amorphous In-Ga-O with In:Ga = 1:5, Ga atom (bonded to 4 O; to 5 O without the defect; 2.20 Å from the defect) at an O vacancy (charge +2; the missing O was bonded to 4 Ga; nearest metals Ga at 2.2 Å, Ga at 2.3 Å, Ga at 3.1 Å, Ga at 3.1 Å and Ga at 3.1 Å) by r²SCAN (remark: not checked against measurements; a learned potential made the glass; includes a lasting rearrangement of the glass; without the cell's charged background, about 0.2 eV higher per unit of positive charge; with the core hole its sign may differ) => Ga 1s binding energy shift in the initial-state approximation, relative to the Ga mean in the pristine film 0.15 eV, Ga 1s binding energy shift in the initial-state approximation, relative to the same atom without the defect 0.20 eV